First-principles data

low-density a-InGaZnO4 model with ρ = 4.75 g·cm⁻³, In atom (bonded to 4 O and 1 H; to 6 O without the defect; 2.17 Å from the defect) at an O vacancy holding two H (charge 0; as two H on metals; the missing O was bonded to 2 In and 1 Ga; nearest metals Ga at 1.9 Å, In at 2.3 Å, In at 2.3 Å, In at 3.5 Å and Zn at 4.0 Å) by HSE06 on r2SCAN geometries (remark: such values missed their lab check, which had only other elements; a learned potential made the glass) → ¹¹⁵In C_Q 512 MHz